Relaxed structures from a DFT study of Mn on Ge's site in Ge4Se3S (P-1)

They can include metastable forms and reference structures, such as a clean host or a free molecule. Learned potentials proposed many of the starting structures, and made any amorphous part.

A periodic cell (Ge31MnS8Se24, charge +2, atomic moments summing to 4.6 μB), relaxed in r2SCAN+rVV10:
64
Lattice="-11.7588 0.0165 -0.0215 3.5389 -2.9523 -10.8487 -3.7098 -11.5476 0.0072" pbc="T T T"
Ge -11.818 -13.387 -9.463
Ge -5.945 -13.404 -9.504
Ge -3.515 -10.521 -9.462
Ge -1.136 -7.663 -9.508
Ge -7.012 -7.612 -9.507
Ge -9.359 -10.544 -9.415
Ge -4.557 -4.762 -9.405
Ge 1.33 -4.793 -9.408
Se -9.51 -8.006 -9.262
Se -8.45 -13.773 -9.229
Se -2.545 -13.788 -9.196
Se -6.035 -10.877 -9.223
Se -0.125 -10.885 -9.153
Se -3.647 -7.987 -9.238
Se -7.079 -5.078 -9.242
Se -1.19 -5.133 -9.214
S -3.106 -10.872 -7.072
S -9.998 -5.136 -7.054
S -8.922 -10.88 -7.046
Se -0.704 -7.997 -6.977
Se -6.592 -7.941 -6.999
S -4.123 -5.112 -7.032
Se -1.781 -2.188 -6.979
Se -7.654 -2.198 -6.917
Ge -8.816 -13.289 -6.699
Ge -3.005 -13.272 -6.729
Ge -6.529 -10.493 -6.722
Ge -0.735 -10.513 -6.688
Ge -9.928 -7.562 -6.733
Ge -4.061 -7.533 -6.726
Ge -7.618 -4.786 -6.704
Ge -1.725 -4.747 -6.722
Mn -8.685 -1.402 -4.491
Ge -11.299 -3.996 -4.192
Ge -10.156 -9.727 -4.15
Ge -4.383 -9.693 -4.083
Ge -7.902 -6.918 -4.088
Ge -2.066 -6.887 -4.118
Ge -5.432 -3.935 -4.093
Ge -3.129 -1.112 -4.073
Se -10.018 -12.242 -3.874
Se -4.296 -12.249 -3.895
Se -11.296 -6.527 -3.876
S -8.929 -3.736 -3.881
S -7.79 -9.333 -3.777
S -1.994 -9.292 -3.829
Se -5.385 -6.485 -3.833
S -3.054 -3.536 -3.808
Se -9.396 -0.669 -2.037
Se -11.815 -3.562 -1.686
Se -10.761 -9.364 -1.648
Se -4.842 -9.35 -1.569
Se -8.342 -6.469 -1.578
Se -2.452 -6.453 -1.606
Se -5.967 -3.583 -1.602
Se -3.481 -0.702 -1.557
Ge -13.259 -9.758 -1.527
Ge -8.504 -3.923 -1.494
Ge -7.361 -9.699 -1.392
Ge -10.85 -6.841 -1.374
Ge -2.577 -3.896 -1.436
Ge -6.018 -1.056 -1.36
Ge -0.062 -1.051 -1.447
Ge -4.953 -6.809 -1.321

A periodic cell (Ge31MnS8Se24, charge +1, atomic moments summing to 3.8 μB), relaxed in r2SCAN+rVV10:
64
Lattice="-11.7588 0.0165 -0.0215 3.5389 -2.9523 -10.8487 -3.7098 -11.5476 0.0072" pbc="T T T"
Ge -11.77 -13.39 -9.477
Ge -5.894 -13.407 -9.496
Ge -3.477 -10.528 -9.457
Ge -1.086 -7.671 -9.501
Ge -6.963 -7.612 -9.512
Ge -9.324 -10.549 -9.42
Ge -4.504 -4.768 -9.399
Ge 1.376 -4.794 -9.411
Se -8.391 -13.785 -9.193
Se -2.496 -13.792 -9.163
Se -5.993 -10.882 -9.2
Se -9.46 -8.012 -9.228
Se -3.596 -7.997 -9.217
Se -7.023 -5.083 -9.208
Se -1.142 -5.141 -9.198
Se -0.095 -10.889 -9.132
S -8.881 -10.879 -7.05
S -3.065 -10.881 -7.07
S -9.959 -5.145 -7.056
Se -0.664 -8.003 -6.971
Se -6.543 -7.949 -7.006
S -4.065 -5.125 -7.03
Se -1.722 -2.198 -6.972
Se -7.611 -2.202 -6.922
Ge -8.777 -13.281 -6.671
Ge -2.954 -13.276 -6.702
Ge -6.492 -10.489 -6.702
Ge -0.697 -10.517 -6.678
Ge -9.888 -7.567 -6.71
Ge -4.015 -7.541 -6.706
Ge -7.585 -4.785 -6.685
Ge -1.672 -4.754 -6.706
Mn -8.681 -1.397 -4.505
Ge -11.294 -3.991 -4.168
Ge -10.159 -9.72 -4.146
Ge -4.377 -9.693 -4.079
Ge -7.903 -6.899 -4.088
Ge -2.061 -6.883 -4.108
Ge -5.418 -3.929 -4.101
Ge -3.115 -1.113 -4.081
Se -10.018 -12.233 -3.879
Se -4.288 -12.243 -3.861
S -8.924 -3.721 -3.875
S -7.8 -9.313 -3.767
S -1.991 -9.284 -3.804
Se -11.293 -6.516 -3.846
Se -5.387 -6.471 -3.81
S -3.041 -3.534 -3.78
Se -9.382 -0.67 -2.051
Se -11.808 -3.555 -1.669
Se -10.759 -9.356 -1.65
Se -4.855 -9.334 -1.576
Se -8.347 -6.454 -1.586
Se -2.463 -6.442 -1.603
Se -5.964 -3.567 -1.618
Se -3.479 -0.681 -1.574
Ge -13.252 -9.766 -1.505
Ge -8.501 -3.905 -1.483
Ge -7.369 -9.685 -1.386
Ge -2.574 -3.891 -1.406
Ge -6.015 -1.04 -1.367
Ge -0.041 -1.044 -1.411
Ge -10.853 -6.832 -1.342
Ge -4.963 -6.8 -1.301

A periodic cell (Ge31MnS8Se24, atomic moments summing to 4.6 μB), relaxed in r2SCAN+rVV10 with forces of up to 0.12 eV/Å left:
64
Lattice="-11.7588 0.0165 -0.0215 3.5389 -2.9523 -10.8487 -3.7098 -11.5476 0.0072" pbc="T T T"
Ge -11.737 -13.444 -9.485
Ge -5.883 -13.432 -9.526
Ge -3.468 -10.572 -9.472
Ge -1.086 -7.69 -9.527
Ge -6.962 -7.644 -9.541
Ge -9.322 -10.572 -9.44
Ge -4.534 -4.79 -9.438
Ge 1.357 -4.833 -9.426
Se -8.374 -13.805 -9.177
Se -2.479 -13.837 -9.189
Se -5.985 -10.909 -9.224
Se -0.087 -10.928 -9.169
Se -9.458 -8.035 -9.228
Se -3.586 -8.044 -9.231
Se -1.165 -5.165 -9.221
Se -7.054 -5.122 -9.2
S -8.863 -10.901 -7.068
S -3.024 -10.917 -7.098
S -9.963 -5.158 -7.07
S -4.059 -5.152 -7.063
Se -6.536 -7.99 -7.03
Se -0.665 -8.041 -7.004
Se -7.625 -2.224 -6.974
Se -1.714 -2.24 -7.007
Ge -8.81 -13.305 -6.669
Ge -2.936 -13.325 -6.734
Ge -0.646 -10.56 -6.711
Ge -6.477 -10.525 -6.722
Ge -9.895 -7.574 -6.72
Ge -4.016 -7.565 -6.722
Ge -7.582 -4.778 -6.689
Ge -1.671 -4.793 -6.72
Mn -8.89 -1.29 -4.184
Ge -3.07 -1.178 -4.174
Ge -4.349 -9.759 -4.116
Ge -10.217 -9.728 -4.142
Ge -2.044 -6.983 -4.133
Ge -7.916 -6.931 -4.139
Ge -5.439 -3.962 -4.147
Ge 0.407 -4.03 -4.136
Se -10.122 -12.234 -3.918
S -8.99 -3.692 -3.879
Se -4.234 -12.297 -3.819
S -1.975 -9.39 -3.764
S -7.838 -9.335 -3.808
Se -11.3 -6.541 -3.842
Se -5.395 -6.503 -3.849
S -3.053 -3.593 -3.806
Se -11.846 -3.603 -1.655
Se -5.992 -3.581 -1.675
Se -9.43 -0.679 -1.711
Se -3.51 -0.702 -1.668
Se -10.758 -9.384 -1.639
Se -4.881 -9.367 -1.63
Se -8.351 -6.486 -1.635
Se -2.483 -6.475 -1.639
Ge -8.523 -3.948 -1.492
Ge -13.276 -9.727 -1.402
Ge -7.395 -9.717 -1.442
Ge -2.608 -3.936 -1.427
Ge -6.029 -1.044 -1.416
Ge -10.853 -6.859 -1.334
Ge -4.98 -6.837 -1.345
Ge -0.134 -1.091 -1.307

A periodic cell (Ge31MnS8Se24, atomic moments summing to 4.6 μB), relaxed in r2SCAN+rVV10 with forces of up to 0.11 eV/Å left:
64
Lattice="-11.7588 0.0165 -0.0215 3.5389 -2.9523 -10.8487 -3.7098 -11.5476 0.0072" pbc="T T T"
Ge -1.101 -7.661 -9.551
Ge -11.746 -13.421 -9.527
Ge -5.89 -13.419 -9.531
Ge -3.466 -10.565 -9.481
Ge -9.33 -10.541 -9.461
Ge -6.975 -7.628 -9.548
Ge -4.546 -4.766 -9.432
Ge 1.336 -4.814 -9.442
Se -3.596 -8.033 -9.25
Se -1.189 -5.135 -9.25
Se -2.495 -13.817 -9.238
Se -5.982 -10.897 -9.234
Se -0.096 -10.903 -9.224
Se -9.472 -8.009 -9.24
Se -7.068 -5.111 -9.184
Se -8.373 -13.779 -9.15
S -8.875 -10.873 -7.082
S -3.001 -10.916 -7.112
S -9.992 -5.123 -7.085
S -4.069 -5.147 -7.06
Se -6.548 -7.98 -7.04
Se -0.683 -8.011 -7.032
Se -7.643 -2.182 -7.021
Se -1.711 -2.233 -7.016
Ge -2.917 -13.336 -6.775
Ge -0.615 -10.539 -6.753
Ge -8.842 -13.267 -6.663
Ge -6.486 -10.51 -6.734
Ge -4.025 -7.562 -6.741
Ge -9.92 -7.542 -6.735
Ge -1.674 -4.788 -6.741
Ge -7.612 -4.722 -6.694
Ge -3.016 -1.235 -4.273
Ge -2.032 -6.992 -4.153
Ge -7.95 -6.909 -4.176
Ge -5.472 -3.967 -4.194
Ge -4.306 -9.784 -4.149
Ge -10.299 -9.689 -4.146
Ge 0.362 -3.987 -4.119
Se -10.323 -12.197 -3.956
Mn -9.179 -1.143 -3.953
Se -11.304 -6.507 -3.851
Se -5.421 -6.501 -3.876
S -9.05 -3.576 -3.886
Se -4.103 -12.307 -3.799
S -1.948 -9.418 -3.75
S -7.897 -9.311 -3.846
S -3.066 -3.616 -3.84
Se -3.545 -0.705 -1.775
Se -4.9 -9.375 -1.679
Se -2.506 -6.47 -1.665
Se -8.375 -6.447 -1.67
Se -6.029 -3.549 -1.726
Se -10.778 -9.341 -1.629
Se -11.885 -3.586 -1.629
Ge -7.42 -9.73 -1.502
Ge -8.554 -3.908 -1.527
Ge -6.068 -1.018 -1.499
Se -9.46 -0.626 -1.468
Ge -13.294 -9.648 -1.353
Ge -5.003 -6.845 -1.375
Ge -2.648 -3.931 -1.445
Ge -10.866 -6.815 -1.338
Ge -0.182 -1.073 -1.233

A periodic cell (Ge31MnS8Se24, charge -1, atomic moments summing to 4 μB), relaxed in r2SCAN+rVV10 with forces of up to 0.11 eV/Å left:
64
Lattice="-11.7588 0.0165 -0.0215 3.5389 -2.9523 -10.8487 -3.7098 -11.5476 0.0072" pbc="T T T"
Ge -11.719 -13.458 -9.503
Ge -5.839 -13.455 -9.452
Ge -3.486 -10.533 -9.476
Ge -6.976 -7.664 -9.537
Ge -9.365 -10.579 -9.403
Ge -1.07 -7.664 -9.448
Ge -4.513 -4.792 -9.432
Ge 1.37 -4.777 -9.395
Se -8.356 -13.807 -9.2
Se -5.991 -10.911 -9.222
Se -9.474 -8.037 -9.213
Se -3.593 -8 -9.229
Se -7.033 -5.137 -9.216
Se -1.151 -5.121 -9.203
Se -2.431 -13.8 -9.071
Se -0.101 -10.981 -9.023
S -3.103 -10.858 -7.076
S -9.941 -5.161 -7.057
S -4.057 -5.152 -7.058
S -8.851 -10.931 -7.043
Se -6.537 -7.999 -7.031
Se -0.687 -8.003 -6.953
Se -7.527 -2.298 -7.003
Se -1.737 -2.213 -6.959
Ge -8.713 -13.351 -6.686
Ge -6.477 -10.539 -6.718
Ge -9.941 -7.573 -6.706
Ge -4.013 -7.559 -6.724
Ge -7.541 -4.826 -6.702
Ge -1.666 -4.75 -6.709
Ge -2.842 -13.186 -6.548
Ge -0.785 -10.684 -6.512
Mn -8.797 -1.336 -4.607
Ge -11.325 -3.984 -4.167
Ge -10.192 -9.749 -4.146
Ge -4.375 -9.73 -4.09
Ge -7.923 -6.922 -4.127
Ge -2.062 -6.924 -4.135
Ge -5.453 -3.943 -4.117
Ge -3.12 -1.139 -4.149
Se -10.101 -12.253 -3.925
S -8.974 -3.687 -3.913
Se -4.3 -12.265 -3.816
S -7.814 -9.328 -3.77
S -1.995 -9.321 -3.778
Se -11.309 -6.522 -3.836
Se -5.411 -6.489 -3.821
S -3.075 -3.555 -3.776
Se -9.418 -0.687 -2.002
Se -11.843 -3.571 -1.659
Se -6.02 -3.561 -1.657
Se -10.744 -9.379 -1.648
Se -4.877 -9.357 -1.592
Se -8.38 -6.429 -1.639
Se -2.491 -6.444 -1.614
Se -3.556 -0.689 -1.644
Ge -8.562 -3.864 -1.549
Ge -13.256 -9.794 -1.442
Ge -7.392 -9.704 -1.393
Ge -2.606 -3.9 -1.405
Ge -6.096 -1.028 -1.419
Ge -10.869 -6.859 -1.337
Ge -4.981 -6.826 -1.312
Ge -0.061 -1.052 -1.34

A periodic cell (Ge71MnS18Se54, charge +1, atomic moments summing to 3.8 μB), relaxed in r2SCAN+rVV10:
144
Lattice="7.2487 8.5952 -10.8559 7.1351 8.7137 10.8612 10.3895 -8.62 10.8881" pbc="T T T"
S 5.513 6.348 -7.067
Se 7.875 9.273 -6.938
Ge 7.887 6.693 -6.681
Ge 7.545 4.611 -4.096
Ge 10.046 7.588 -4.136
Se 4.185 4.99 -3.856
S 6.535 7.796 -3.901
Se 9.109 10.857 -3.935
Se 10.074 5.036 -3.845
S 12.423 7.975 -3.794
Se 9.482 7.957 -1.673
Se 4.706 2.154 -1.643
Se 10.585 2.16 -1.645
Se 7.12 5.053 -1.612
Se 12.991 5.076 -1.629
Se 11.925 10.853 -1.634
Ge 6.946 7.618 -1.526
Ge 2.183 1.843 -1.431
Ge 8.059 1.822 -1.419
Ge 13.927 1.833 -1.417
Ge 4.615 4.688 -1.355
Ge 10.483 4.695 -1.353
Ge 12.86 7.618 -1.429
Ge 9.393 10.499 -1.437
Ge 11.783 13.391 -1.436
Ge 10.864 6.814 1.334
Ge 15.664 12.593 1.347
Ge 6.063 1.04 1.355
Ge 11.975 1.033 1.366
Ge 17.814 1.027 1.429
Ge 8.493 3.897 1.415
Ge 14.347 3.92 1.379
Ge 16.75 6.783 1.363
Ge 13.303 9.671 1.419
Se 9.476 0.644 1.645
Se 5.97 3.574 1.649
Se 11.834 3.567 1.642
Se 8.361 6.437 1.615
Se 14.236 6.454 1.618
Se 10.775 9.346 1.63
Se 13.162 12.21 1.623
Se 3.563 0.664 1.661
Se 15.324 0.659 1.72
Se 17.724 3.552 1.736
Se 16.676 9.316 1.67
Se 15.575 15.124 1.681
S 10.045 -2.257 3.796
S 4.167 -2.248 3.8
S 8.939 3.535 3.786
S 3.077 3.555 3.793
S 14.743 3.596 3.761
Se 5.396 6.49 3.825
Se 11.272 6.477 3.836
S 7.856 9.316 3.768
S 13.741 9.311 3.793
Se 10.18 12.241 3.815
Se 16.082 12.226 3.841
Se 6.503 0.695 3.852
Se 12.39 0.691 3.885
Se 17.155 6.442 3.875
Ge 6.544 -1.862 4.137
Ge 9.016 1.116 4.128
Ge 5.456 3.942 4.135
Ge 11.314 3.927 4.13
Ge 7.917 6.896 4.102
Ge 13.794 6.887 4.113
Ge 10.232 9.691 4.115
Ge 12.7 12.634 4.116
Ge 12.424 -1.889 4.153
Ge 3.17 1.14 4.167
Ge 14.86 1.2 4.174
Ge 17.102 3.922 4.186
Ge 16.118 9.685 4.151
Mn 17.114 1.518 6.37
Ge 6.19 -3.975 6.741
Ge 14.559 -1.094 6.7
Ge 8.674 -1.011 6.725
Ge 5.121 1.812 6.743
Ge 10.991 1.794 6.705
Ge 7.592 4.764 6.733
Ge 13.445 4.779 6.721
Ge 19.398 4.757 6.704
Ge 9.902 7.566 6.748
Ge 15.763 7.598 6.746
Ge 12.383 10.514 6.731
Ge 18.26 10.527 6.732
Ge 12.057 -4.002 6.769
Se 8.711 -3.567 7.014
Se 7.641 2.221 7.034
Se 13.495 2.221 6.984
S 15.817 5.181 7.032
Se 12.422 7.965 7.027
Se 18.296 7.979 7.014
S 11.052 -0.637 7.05
S 9.97 5.144 7.071
S 21.764 5.158 7.083
S 14.758 10.889 7.077
S 20.639 10.91 7.074
Se 16.454 2.212 8.852
Se 11.622 -3.525 9.25
Se 8.144 -0.662 9.211
Se 14.035 -0.686 9.183
Se 10.568 2.242 9.201
Se 7.057 5.124 9.218
Se 12.935 5.098 9.209
Se 18.819 5.085 9.185
Se 9.46 8.02 9.238
Se 15.344 7.995 9.241
Se 9.212 -6.436 9.257
Se 21.209 8.008 9.255
Ge 11.507 -0.976 9.416
Ge 14.034 1.852 9.446
Ge 16.305 4.675 9.367
Ge 10.414 4.772 9.44
Ge 9.115 -3.894 9.513
Ge 8.063 1.872 9.522
Ge 12.841 7.625 9.527
Ge 18.698 7.613 9.507
Ge 6.957 7.656 9.505
Ge 15.38 -1.806 12.211
Ge 14.304 3.971 12.19
Ge 20.172 3.965 12.201
Ge 13.007 -4.721 12.317
Ge 11.953 1.049 12.289
Ge 17.827 1.047 12.278
Ge 10.849 6.846 12.299
Ge 16.74 6.818 12.291
Ge 22.606 6.827 12.32
Se 12.872 -2.183 12.498
Se 15.298 0.734 12.481
Se 11.8 3.59 12.48
Se 17.667 3.585 12.463
Se 14.212 6.507 12.51
Se 20.084 6.502 12.524
S 12.392 0.696 14.654
Se 14.712 3.629 14.686
Ge 12.451 -1.732 14.992
Ge 14.774 1.08 14.976
Ge 11.356 4.039 14.971
Ge 17.233 4.029 14.963
Ge 14.426 -1.022 17.625
Ge 16.877 1.931 17.627
Se 16.941 -0.617 17.899
S 19.257 2.293 17.954

A periodic cell (Ge71MnS18Se54, charge -1, atomic moments summing to 4 μB), relaxed in r2SCAN+rVV10:
144
Lattice="7.2487 8.5952 -10.8559 7.1351 8.7137 10.8612 10.3895 -8.62 10.8881" pbc="T T T"
S 5.548 6.341 -7.046
Se 7.958 9.204 -6.988
Ge 7.946 6.642 -6.71
Ge 7.543 4.615 -4.099
Ge 10.04 7.591 -4.13
Se 9.134 10.85 -3.953
Se 4.187 4.979 -3.861
S 6.545 7.814 -3.93
Se 10.076 5.035 -3.843
S 12.421 7.971 -3.793
Se 9.47 7.966 -1.675
Se 4.713 2.151 -1.633
Se 10.589 2.156 -1.631
Se 7.116 5.068 -1.617
Se 12.992 5.071 -1.61
Ge 6.928 7.644 -1.563
Se 11.918 10.851 -1.632
Ge 9.371 10.513 -1.459
Ge 2.189 1.834 -1.422
Ge 8.057 1.821 -1.419
Ge 13.931 1.823 -1.394
Ge 4.615 4.691 -1.36
Ge 12.857 7.616 -1.431
Ge 11.785 13.387 -1.441
Ge 10.483 4.692 -1.349
Ge 6.09 1.033 1.354
Ge 11.964 1.03 1.425
Ge 17.823 1.039 1.41
Ge 8.495 3.898 1.43
Ge 14.349 3.923 1.44
Ge 10.857 6.821 1.354
Ge 16.753 6.781 1.418
Ge 13.303 9.678 1.432
Ge 15.677 12.57 1.352
Se 3.58 0.665 1.643
Se 9.444 0.663 1.631
Se 5.97 3.572 1.644
Se 11.828 3.58 1.647
Se 8.348 6.445 1.609
Se 14.225 6.461 1.628
Se 16.658 9.33 1.641
Se 10.768 9.359 1.628
Se 13.162 12.219 1.614
Se 15.586 15.102 1.651
Se 15.362 0.697 1.849
Se 17.699 3.523 1.88
S 4.159 -2.239 3.798
S 10.02 -2.241 3.808
Se 6.504 0.691 3.845
S 3.089 3.536 3.808
S 8.94 3.538 3.797
S 14.69 3.646 3.842
Se 5.391 6.487 3.832
S 7.853 9.323 3.769
S 13.745 9.316 3.8
Se 10.185 12.255 3.829
Se 12.336 0.728 3.916
Se 11.264 6.49 3.852
Se 17.12 6.479 3.914
Se 16.077 12.226 3.85
Ge 6.544 -1.856 4.131
Ge 3.216 1.103 4.146
Ge 9.041 1.109 4.123
Ge 5.463 3.935 4.13
Ge 11.318 3.931 4.131
Ge 7.914 6.897 4.095
Ge 13.797 6.893 4.12
Ge 10.234 9.704 4.11
Ge 16.138 9.658 4.128
Ge 12.717 12.631 4.109
Ge 12.399 -1.809 4.175
Ge 19.635 6.877 4.161
Ge 14.976 1.309 4.36
Ge 17.025 3.802 4.375
Mn 17.145 1.54 6.234
Ge 14.579 -1.09 6.686
Ge 8.669 -1.021 6.741
Ge 5.11 1.813 6.739
Ge 10.982 1.786 6.709
Ge 19.406 4.735 6.698
Ge 7.594 4.756 6.738
Ge 13.426 4.778 6.744
Ge 15.77 7.592 6.745
Ge 12.383 10.515 6.74
Ge 6.195 -3.987 6.76
Ge 12.06 -4.008 6.782
Ge 9.912 7.56 6.753
Ge 18.263 10.52 6.75
Se 8.717 -3.577 7.035
Se 7.64 2.212 7.027
Se 13.477 2.22 7.007
S 15.808 5.176 7.044
Se 12.433 7.963 7.029
Se 18.309 7.973 7.032
S 11.047 -0.648 7.071
S 9.978 5.138 7.076
S 21.784 5.155 7.08
S 14.759 10.894 7.076
S 20.646 10.899 7.096
Se 16.459 2.209 8.806
Se 8.141 -0.669 9.223
Se 14.044 -0.694 9.182
Se 10.561 2.235 9.214
Se 7.067 5.11 9.223
Se 12.934 5.093 9.238
Se 18.829 5.069 9.186
Se 9.472 8.011 9.247
Se 9.221 -6.447 9.28
Se 11.626 -3.537 9.273
Se 15.349 7.994 9.25
Se 21.222 8.001 9.281
Ge 11.517 -0.983 9.434
Ge 16.306 4.653 9.377
Ge 10.409 4.764 9.444
Ge 9.12 -3.902 9.536
Ge 14.059 1.847 9.466
Ge 8.059 1.872 9.514
Ge 6.966 7.643 9.512
Ge 12.847 7.625 9.53
Ge 18.708 7.597 9.525
Ge 15.355 -1.809 12.222
Ge 14.304 3.967 12.214
Ge 20.178 3.999 12.223
Ge 11.939 1.059 12.295
Ge 17.818 1.062 12.284
Ge 10.864 6.843 12.294
Ge 16.732 6.837 12.302
Ge 12.959 -4.723 12.356
Ge 22.614 6.885 12.365
Se 12.845 -2.179 12.521
Se 15.285 0.738 12.485
Se 11.794 3.6 12.482
Se 17.664 3.604 12.469
Se 14.206 6.504 12.508
Se 20.087 6.536 12.551
S 12.374 0.716 14.665
Se 14.707 3.632 14.717
Ge 14.758 1.079 14.981
Ge 11.35 4.044 14.973
Ge 17.234 4.05 14.97
Ge 14.431 -1.027 17.642
Ge 16.88 1.925 17.645
Se 16.953 -0.624 17.903
S 19.261 2.283 17.959

A periodic cell (Ge71MnS18Se54, atomic moments summing to 4.6 μB), relaxed in r2SCAN+rVV10:
144
Lattice="7.2487 8.5952 -10.8559 7.1351 8.7137 10.8612 10.3895 -8.62 10.8881" pbc="T T T"
S 5.512 6.353 -7.058
Se 7.873 9.272 -6.943
Ge 7.897 6.695 -6.695
Ge 7.546 4.603 -4.106
Ge 10.033 7.583 -4.125
Se 4.185 4.982 -3.859
Se 10.08 5.029 -3.852
S 6.534 7.789 -3.902
Se 9.12 10.85 -3.938
S 12.418 7.97 -3.798
Se 9.474 7.951 -1.662
Se 4.704 2.141 -1.628
Se 10.586 2.154 -1.626
Se 7.129 5.037 -1.616
Se 12.998 5.062 -1.625
Se 11.932 10.836 -1.623
Ge 6.941 7.605 -1.527
Ge 2.183 1.824 -1.424
Ge 8.059 1.817 -1.419
Ge 13.923 1.826 -1.412
Ge 4.619 4.676 -1.354
Ge 10.484 4.691 -1.352
Ge 12.852 7.611 -1.431
Ge 9.387 10.494 -1.432
Ge 11.782 13.376 -1.435
Ge 10.853 6.823 1.343
Ge 15.656 12.592 1.349
Ge 6.055 1.048 1.352
Ge 11.97 1.045 1.38
Ge 17.814 1.036 1.429
Ge 8.491 3.908 1.424
Ge 14.336 3.937 1.384
Ge 16.735 6.789 1.372
Ge 13.297 9.683 1.423
Se 5.964 3.582 1.636
Se 11.825 3.579 1.636
Se 8.343 6.453 1.617
Se 14.215 6.471 1.629
Se 10.769 9.356 1.624
Se 13.144 12.227 1.628
Se 3.546 0.68 1.66
Se 9.466 0.668 1.656
Se 15.32 0.671 1.738
Se 17.721 3.557 1.744
Se 16.663 9.319 1.659
Se 15.569 15.126 1.663
S 4.154 -2.238 3.805
S 10.041 -2.242 3.815
S 3.07 3.56 3.798
S 8.925 3.551 3.802
S 14.733 3.602 3.771
Se 5.386 6.5 3.834
S 7.85 9.325 3.775
S 13.726 9.324 3.8
Se 10.172 12.249 3.833
Se 6.482 0.703 3.854
Se 12.39 0.704 3.908
Se 17.139 6.446 3.898
Se 11.255 6.487 3.851
Se 16.065 12.239 3.854
Ge 6.539 -1.854 4.133
Ge 8.999 1.131 4.145
Ge 5.455 3.95 4.128
Ge 11.308 3.937 4.133
Ge 7.914 6.905 4.108
Ge 13.78 6.903 4.13
Ge 10.233 9.697 4.112
Ge 16.112 9.693 4.145
Ge 12.699 12.641 4.124
Ge 12.43 -1.878 4.154
Ge 3.166 1.146 4.174
Ge 14.861 1.215 4.189
Ge 17.097 3.928 4.191
Mn 17.118 1.514 6.384
Ge 6.191 -3.99 6.742
Ge 14.553 -1.098 6.72
Ge 8.668 -1.02 6.741
Ge 5.118 1.81 6.74
Ge 10.976 1.79 6.728
Ge 19.386 4.748 6.727
Ge 7.59 4.758 6.737
Ge 9.911 7.553 6.745
Ge 15.763 7.579 6.746
Ge 12.38 10.508 6.742
Ge 18.252 10.515 6.747
Ge 12.057 -4.017 6.773
Ge 13.432 4.766 6.751
Se 8.716 -3.577 7.019
Se 7.654 2.209 7.013
Se 13.491 2.209 7.006
S 15.82 5.165 7.042
Se 12.436 7.958 7.017
Se 18.303 7.969 7.019
S 11.05 -0.642 7.063
S 9.975 5.134 7.066
S 21.762 5.147 7.081
S 14.761 10.887 7.075
S 20.641 10.897 7.079
Se 16.451 2.204 8.864
Se 8.134 -0.67 9.228
Se 14.035 -0.699 9.206
Se 10.571 2.223 9.233
Se 7.059 5.111 9.228
Se 12.927 5.091 9.24
Se 18.82 5.08 9.209
Se 9.475 7.998 9.24
Se 15.352 7.988 9.243
Se 9.205 -6.442 9.271
Se 11.626 -3.547 9.26
Se 21.225 7.999 9.261
Ge 11.505 -0.993 9.428
Ge 16.298 4.671 9.381
Ge 10.404 4.761 9.44
Ge 9.112 -3.902 9.522
Ge 14.029 1.842 9.479
Ge 8.061 1.868 9.513
Ge 6.965 7.64 9.511
Ge 12.842 7.623 9.525
Ge 18.709 7.61 9.517
Ge 15.367 -1.798 12.212
Ge 14.294 3.977 12.209
Ge 20.164 3.974 12.212
Ge 13 -4.709 12.324
Ge 11.941 1.06 12.299
Ge 17.818 1.058 12.285
Ge 16.738 6.837 12.304
Ge 22.608 6.837 12.33
Ge 10.846 6.855 12.302
Se 12.852 -2.166 12.507
Se 15.288 0.741 12.478
Se 11.78 3.605 12.493
Se 17.651 3.602 12.474
Se 14.209 6.515 12.505
Se 20.084 6.514 12.518
S 12.375 0.699 14.671
Se 14.698 3.638 14.719
Ge 12.441 -1.725 15.008
Ge 14.764 1.086 14.979
Ge 11.348 4.05 14.985
Ge 17.228 4.044 14.98
Ge 14.426 -1.034 17.627
Ge 16.877 1.917 17.641
Se 16.949 -0.632 17.897
S 19.261 2.28 17.956

A periodic cell (Ge31MnS8Se24, charge +1, atomic moments summing to 3.8 μB), relaxed in r2SCAN+rVV10:
64
Lattice="-11.7588 0.0165 -0.0215 3.5389 -2.9523 -10.8487 -3.7098 -11.5476 0.0072" pbc="T T T"
Ge -1.108 -7.674 -9.552
Ge -11.74 -13.433 -9.498
Ge -5.897 -13.435 -9.519
Ge -3.474 -10.561 -9.48
Ge -6.97 -7.649 -9.509
Ge 1.345 -4.809 -9.451
Ge -9.318 -10.56 -9.433
Ge -4.528 -4.792 -9.419
Se -8.385 -13.804 -9.166
Se -2.488 -13.815 -9.228
Se -5.988 -10.907 -9.21
Se -0.08 -10.918 -9.193
Se -9.467 -8.032 -9.23
Se -3.607 -8.026 -9.243
Se -7.046 -5.127 -9.184
Se -1.176 -5.146 -9.24
S -8.886 -10.902 -7.063
S -3.029 -10.919 -7.104
S -9.988 -5.136 -7.093
Se -6.546 -7.99 -7.007
Se -0.672 -8.019 -7.023
S -4.072 -5.16 -7.045
Se -7.634 -2.202 -6.993
Se -1.715 -2.235 -6.999
Ge -2.93 -13.332 -6.763
Ge -8.823 -13.306 -6.667
Ge -6.496 -10.527 -6.715
Ge -0.649 -10.543 -6.733
Ge -9.913 -7.552 -6.722
Ge -4.021 -7.575 -6.73
Ge -1.679 -4.788 -6.737
Ge -7.61 -4.748 -6.686
Ge -2.036 -6.953 -4.156
Ge -3.049 -1.182 -4.203
Ge -10.251 -9.695 -4.138
Ge -4.334 -9.742 -4.132
Ge -7.935 -6.902 -4.134
Ge 0.394 -3.976 -4.142
Ge -5.469 -3.942 -4.146
Mn -9.02 -1.175 -4.108
Se -10.227 -12.202 -3.907
Se -11.298 -6.495 -3.852
S -9.017 -3.592 -3.868
Se -4.171 -12.272 -3.835
S -1.96 -9.376 -3.768
S -7.87 -9.306 -3.81
Se -5.42 -6.479 -3.85
S -3.07 -3.577 -3.83
Se -4.879 -9.357 -1.655
Se -2.492 -6.459 -1.663
Se -11.866 -3.555 -1.652
Se -6.012 -3.558 -1.668
Se -3.521 -0.697 -1.697
Se -10.787 -9.345 -1.617
Se -8.373 -6.439 -1.626
Se -9.456 -0.624 -1.64
Ge -7.398 -9.709 -1.451
Ge -8.542 -3.904 -1.493
Ge -13.297 -9.666 -1.401
Ge -2.625 -3.911 -1.448
Ge -6.042 -1.028 -1.425
Ge -10.868 -6.821 -1.348
Ge -4.988 -6.824 -1.347
Ge -0.174 -1.04 -1.313
